Computed values

reaction MoO2Br2(g) + H2(g) → Mo(s) + O2(g) + 2 HBr(g) by RPBE//rev-vdW-DF2 (remark: this method missed its lab check, putting depositions too far uphill) => electronic reaction energy ΔEr 5.60 eV, Gibbs free energy change at 200 °C for gaseous reactants and products each at 1 bar 4.91 eV, Gibbs free energy change at 300 °C for gaseous reactants and products each at 1 bar 4.77 eV, Gibbs free energy change at 400 °C for gaseous reactants and products each at 1 bar 4.64 eV
the reactant complex of the gas-phase ligand exchange ScBr3 + Si2H6 → ScHBr2 + SiH3SiH2Br, singlet by PBE0-D3(BJ)//ωB97X-D3(BJ) (remark: not checked against measurements) => H_rel (298 K, separated reactants as zero) -52.4 kJ/mol